Simulation summary

We ran r²SCAN+rVV10 on tetragonal Ba4As2O(001)/trigonal La2O2S(0001) and found that its work of interfacial separation is 0.525 J/m^2, its d_min (film–substrate) is 2.61 Å and its interface dipole (ID) is -0.122 eV. We ran r²SCAN+rVV10 on cubic Pt(110)/rhombohedral Pt3Te4(0001) and found that its work of interfacial separation is 2.17 J/m^2, its d_min (film–substrate) is 2.47 Å and its Φ(Pt) − Φ(Pt3Te4) is 0.629 eV.